First-principles data

compound, symmetry, case, functional, remark, result
La₂Zn₃Al, "Cm, #8", -, SG4, -, volume 21.6 Å³ per atom
YCuInAl₄, "P4/mmm, #123", -, MS-B86bl, -, volume 19.1 Å³ per atom
L12 Ni3Sn, Pm-3m, +3% biaxial strain in the (001) plane, vdW-DF-cx, -, "density of states within about 0.2 eV of the Fermi level 0.658 states/eV per atom; mean Fermi velocity 1.605 10⁵ m/s; energy relative to the unstrained cell 15.45 meV/atom; mean in-plane stress, positive in tension 6.299 GPa"
RbNaZnS₂, "C2/c, #15", -, HSE06, without LO-TO splitting, highest zone-center phonon frequency 320 cm⁻¹